Computed values

Task: estimate the rev-vdW-DF2//r2SCAN+rVV10 result for the reaction O(g) → O(surface) on Al(111) surface carrying 4.8 adsorbed oxygen atoms per nm², with no termination before adsorption (0.83 nm² slab cell) (remark: r2SCAN+rVV10 missed its lab check).
Answer: integral reaction energy at this coverage, averaged from zero coverage -7.70 eV

Task: estimate the rev-vdW-DF2//r2SCAN+rVV10 result for the reaction H(g) → H(surface) on initially bare CoSi2(111), ending in a Si-Co-Si trilayer, after adsorbing 24.6 H per nm² (1.10 nm² slab cell) (remark: not checked against measurements; a rebuilt layer, which a real surface needn't reach).
Answer: integral reaction energy at this coverage, averaged from zero coverage -2.46 eV

Q: What does HSE06//r2SCAN+rVV10 give for the reaction O(surface) + Br2(g) → 2 Br(surface) + 1/2 O2(g) on initially clean monoclinic HfO₂(-111) with 0.8 O per nm² each replaced by 2 Br (1.31 nm² slab cell) (remark: not checked against measurements)?
A: The integral reaction energy at this coverage, averaged from zero coverage is -0.54 eV.

Task: estimate the r2SCAN+rVV10 result for the reaction 1/2 Cl2(g) → Cl(surface) on Cl-adsorbed InP(110) (θ = 2.7 Cl/nm², initially adsorbate-free surface) (1.47 nm² slab cell) (remark: this method missed its lab check on metals; a rebuilt layer, which a real surface needn't reach).
Answer: integral reaction energy at this coverage, averaged from zero coverage -1.88 eV and average ΔE of reaction over the coverage range from 1.4 per nm² to the present coverage -2.06 eV

Task: estimate the r2SCAN+rVV10 result for the reaction HCl(g) → HCl(surface, split or whole) on β-Si₃N₄(10-10) slab with 4.5 HCl adsorbed per nm² of its initially bare face (1.32 nm² slab cell) (remark: not checked against measurements; a rebuilt layer, which a real surface needn't reach).
Answer: integral reaction energy at this coverage, averaged from zero coverage -3.85 eV and average ΔE of reaction over the coverage range from 3.0 per nm² to the present coverage -3.00 eV

Task: estimate the rev-vdW-DF2//r2SCAN+rVV10 result for the reaction O(surface) + 2 HF(g) → 2 F(surface) + H2O(g) on initially clean amorphous InGaZnO₄ with 0.9 O atoms per nm² each replaced by 2 F (1.16 nm² slab cell) (remark: not checked against measurements; one patch of a glass that a learned potential made).
Answer: integral reaction energy at this coverage, averaged from zero coverage -1.75 eV

Q: What does rev-vdW-DF2//r2SCAN+rVV10 give for the reaction H(g) → H(surface) on H-adsorbed β-Ga₂O₃(010) (rearranged, initially bare, 2.9 atoms/nm²) (1.37 nm² slab cell) (remark: not checked against measurements; a rebuilt layer, which a real surface needn't reach)?
A: The integral reaction energy at this coverage, averaged from zero coverage is -3.06 eV.

Q: What does r2SCAN+rVV10 give for the reaction HCl(g) → Cl(surface) + 1/2 H2(g) on (100) face of cubic TaN carrying 10.4 adsorbed chlorine atoms per nm², with no adsorbates beforehand (0.77 nm² slab cell) (remark: not checked against measurements; a rebuilt layer, which a real surface needn't reach; r2SCAN+rVV10's magnetism here may be an artefact; the slab may be too thin; the starting surface has a lower form)?
A: The integral reaction energy at this coverage, averaged from zero coverage is -1.66 eV.

Q: What does RPBE//r2SCAN+rVV10 give for the reaction HCl(g) → Cl(surface) + 1/2 H2(g) on initially clean Ge(100)-p(2×2) with buckled dimers after adsorption of 4.7 Cl atoms per nm² (1.28 nm² slab cell) (remark: r2SCAN+rVV10 missed its lab check on metals)?
A: The integral reaction energy at this coverage, averaged from zero coverage is -0.86 eV.

Q: What does HSE06//r2SCAN+rVV10 give for the reaction HF(g) → HF(surface, split or whole) on AlN(10-10), with one F on each top Al and one H on each top N, after adsorbing 1.1 HF per nm² (0.93 nm² slab cell) (remark: not checked against measurements)?
A: The integral reaction energy at this coverage, averaged from zero coverage is -0.36 eV.

Q: What does HSE06//r2SCAN+rVV10 give for the reaction O(surface) + 2 HF(g) → 2 F(surface) + H2O(g) on surface obtained from the bare (111) face of bixbyite-structured In₂O₃ by exchanging 5.1 O per nm² for 2 F apiece (1.78 nm² slab cell) (remark: not checked against measurements; a rebuilt layer, which a real surface needn't reach)?
A: The integral reaction energy at this coverage, averaged from zero coverage is -1.42 eV and the average ΔE of reaction over the coverage range from 3.4 per nm² to the present coverage is -1.07 eV.

Q: What does HSE06//r2SCAN+rVV10 give for the reaction OH(surface) + HCl(g) → Cl(surface) + H2O(g) on SiO₂ (amorphous, OH-terminated, rearranged) with Cl substituted for OH at an areal density of 1.4 nm⁻² (1.45 nm² slab cell) (remark: not checked against measurements; one patch of a glass that a learned potential made)?
A: The integral reaction energy at this coverage, averaged from zero coverage is 0.18 eV and the average ΔE of reaction over the coverage range from 0.7 per nm² to the present coverage is 0.17 eV.

Q: What does r2SCAN+rVV10 give for the reaction 1/2 H2(g) → H(surface) on Ir(111) surface carrying 5.2 adsorbed hydrogen atoms per nm², with no termination before adsorption (0.76 nm² slab cell) (remark: this method missed its lab check)?
A: The integral reaction energy at this coverage, averaged from zero coverage is -0.60 eV and the average ΔE of reaction over the coverage range from 3.9 per nm² to the present coverage is -0.54 eV.

Q: What does r2SCAN+rVV10 give for the reaction N(g) → N(surface) on initially bare Cu(100), after adsorbing 3.9 N per nm² (1.01 nm² cell) (remark: this method missed its lab check)?
A: The integral reaction energy at this coverage, averaged from zero coverage is -4.74 eV.

Q: What does rev-vdW-DF2//r2SCAN+rVV10 give for the reaction 1/2 H2(g) → H(surface) on 1L-MoS₂ after adsorption of 8.6 H/nm² (1.40 nm² slab cell) (remark: not checked against measurements; a rebuilt layer, which a real surface needn't reach)?
A: The integral reaction energy at this coverage, averaged from zero coverage is 0.89 eV and the average ΔE of reaction over the coverage range from 5.7 per nm² to the present coverage is 0.01 eV.

Q: What does r2SCAN+rVV10 give for the reaction H(g) → H(surface) on initially bare Si(111), with adatoms and rest atoms (2×2), after adsorbing 1.3 H per nm² (1.53 nm² cell) (remark: this method missed its lab check on metals)?
A: The integral reaction energy at this coverage, averaged from zero coverage is -3.28 eV.

Task: estimate the r2SCAN+rVV10 result for the reaction HI(g) → I(surface) + 1/2 H2(g) on I-adsorbed RuAl(110) (θ = 8.0 I/nm², initially adsorbate-free surface) (1.00 nm² slab cell) (remark: this method missed its lab check; r2SCAN+rVV10's magnetism here may be an artefact).
Answer: integral reaction energy at this coverage, averaged from zero coverage -1.82 eV

Q: What does rev-vdW-DF2//r2SCAN+rVV10 give for the reaction N(surface) + 3 HCl(g) → 3 Cl(surface) + NH3(g) on initially bare TiN(111), ending in Ti, after replacing 6.5 N per nm² by 3 Cl each (0.93 nm² slab cell) (remark: not checked against measurements; a rebuilt layer, which a real surface needn't reach; its electronic state is in doubt; r2SCAN+rVV10's magnetism here may be an artefact; the slab may be too thin)?
A: The integral reaction energy at this coverage, averaged from zero coverage is -2.67 eV and the average ΔE of reaction over the coverage range from 3.2 per nm² to the present coverage is 0.29 eV.

Task: estimate the rev-vdW-DF2//r2SCAN+rVV10 result for the reaction F(g) → F(surface) on Mo(100) surface carrying 7.6 adsorbed fluorine atoms per nm², with no termination before adsorption (0.79 nm² slab cell) (remark: r2SCAN+rVV10 missed its lab check; r2SCAN+rVV10's magnetism here may be an artefact).
Answer: integral reaction energy at this coverage, averaged from zero coverage -5.51 eV

Q: What does RPBE//r2SCAN+rVV10 give for the reaction O(surface) + Cl2(g) → 2 Cl(surface) + 1/2 O2(g) on initially clean α-Al₂O₃(0001) surface with 7.3 O atoms per nm² each replaced by 2 Cl (1.37 nm² slab cell) (remark: not checked against measurements; a rebuilt layer, which a real surface needn't reach)?
A: The integral reaction energy at this coverage, averaged from zero coverage is 0.26 eV.

Q: What does rev-vdW-DF2//r2SCAN+rVV10 give for the reaction OH(surface) + 1/2 Cl2(g) → Cl(surface) + 1/2 O2(g) + 1/2 H2(g) on m-ZrO₂(-111) with 4.5 bridging OH nm⁻², after Cl substitution of 1.5 OH nm⁻² (1.33 nm² slab cell) (remark: not checked against measurements)?
A: The integral reaction energy at this coverage, averaged from zero coverage is 1.00 eV.

Task: estimate the HSE06//r2SCAN+rVV10 result for the reaction OH(surface) + HCl(g) → Cl(surface) + H2O(g) on hydroxylated rutile SnO2(110), with 4.7 terminal OH and 4.7 bridging OH per nm², after replacing 7.0 OH per nm² by Cl (1.29 nm² slab cell) (remark: not checked against measurements; sensitive to the slab's thickness).
Answer: integral reaction energy at this coverage, averaged from zero coverage -0.11 eV and average ΔE of reaction over the coverage range from 4.7 per nm² to the present coverage 0.24 eV

Q: What does RPBE//r2SCAN+rVV10 give for the reaction H2O(g) → O(surface) + H2(g) on 2×1 dimer-reconstructed (100) face of Si₀.₅Ge₀.₅, with one H bonded to each dimer atom, once it has adsorbed 1.6 × 10¹⁴ O cm⁻² (1.23 nm² slab cell) (remark: r2SCAN+rVV10 missed its lab check on metals; a rebuilt layer, which a real surface needn't reach; one random arrangement of the alloy)?
A: The integral reaction energy at this coverage, averaged from zero coverage is -0.67 eV.

Task: estimate the HSE06//r2SCAN+rVV10 result for the reaction HCl(g) → HCl(surface, split or whole) on initially bare GaN(10-10), after adsorbing 6.1 HCl per nm² (0.99 nm² cell) (remark: not checked against measurements).
Answer: integral reaction energy at this coverage, averaged from zero coverage -2.77 eV and average ΔE of reaction over the coverage range from 4.1 per nm² to the present coverage -2.28 eV

Task: estimate the r2SCAN+rVV10 result for the reaction 1/2 F2(g) → F(surface) on Ru(0001) surface carrying 1.3 adsorbed fluorine atoms per nm², with no termination before adsorption (0.76 nm² slab cell) (remark: this method missed its lab check).
Answer: integral reaction energy at this coverage, averaged from zero coverage -3.35 eV

Q: What does rev-vdW-DF2//r2SCAN+rVV10 give for the reaction Cl(g) → Cl(surface) on initially bare GaAs(110), after adsorbing 17.7 Cl per nm² (1.35 nm² cell) (remark: r2SCAN+rVV10 missed its lab check on metals; a rebuilt layer, which a real surface needn't reach)?
A: The integral reaction energy at this coverage, averaged from zero coverage is -2.81 eV.

Task: estimate the RPBE//r2SCAN+rVV10 result for the reaction O(surface) + 2 HF(g) → 2 F(surface) + H2O(g) on initially bare MgO(100), after replacing 11.4 O per nm² by 2 F each (1.41 nm² cell) (remark: not checked against measurements; a rebuilt layer, which a real surface needn't reach; the slab may be too thin).
Answer: integral reaction energy at this coverage, averaged from zero coverage -1.88 eV and average ΔE of reaction over the coverage range from 8.5 per nm² to the present coverage -1.47 eV

Task: estimate the r2SCAN+rVV10 result for the reaction HF(g) → HF(surface, split or whole) on HF-treated MoO₃(010) (alpha phase, bare before treatment, 10.8 molecules adsorbed per nm²) (1.29 nm² slab cell) (remark: not checked against measurements; a rebuilt layer, which a real surface needn't reach; the slab may be too thin).
Answer: integral reaction energy at this coverage, averaged from zero coverage -0.54 eV and average ΔE of reaction over the coverage range from 7.0 per nm² to the present coverage -0.47 eV

Q: What does r2SCAN+rVV10 give for the reaction OH(surface) + 1/2 Br2(g) → Br(surface) + 1/2 O2(g) + 1/2 H2(g) on hydroxylated anatase TiO₂(001) [4.7 terminal OH nm⁻², 1.6 OH nm⁻² → Br] (1.28 nm² slab cell) (remark: not checked against measurements; a rebuilt layer, which a real surface needn't reach)?
A: The integral reaction energy at this coverage, averaged from zero coverage is 1.84 eV.

Q: What does rev-vdW-DF2//r2SCAN+rVV10 give for the reaction O(g) → O(surface) on W(110) surface carrying 14.2 adsorbed oxygen atoms per nm², with no termination before adsorption (0.85 nm² slab cell) (remark: r2SCAN+rVV10 missed its lab check)?
A: The integral reaction energy at this coverage, averaged from zero coverage is -7.14 eV.